compound	case	method	remark	log10(rate/s⁻¹) per free site, from the gas at 1 Torr and 25 °C	log10(rate/s⁻¹) per free site, from the gas at 1 Torr and 250 °C	log10(rate/s⁻¹) per free site, from the gas at 1 Torr and 600 °C	log10 of the rate coefficient in s⁻¹ for crossing the activation barrier from the adsorbed state, 25 °C	log10 of the rate coefficient in s⁻¹ for crossing the activation barrier from the adsorbed state, 250 °C	log10 of the rate coefficient in s⁻¹ for crossing the activation barrier from the adsorbed state, 600 °C
Si(100)-(2×1) slab fully F-capped at the dimers, one F per dimer atom	etch step (*Si)SiF3 + HF(g) → *SiH + SiF4(g) (HF breaking the last Si-Si back bond; once the site has reacted with 2 F2), 1.18 nm² cell	transition-state theory on r²SCAN+rVV10	this method missed its lab check on barriers	-17.0	-8.7	-4.2	-11.8	-1.6	3.8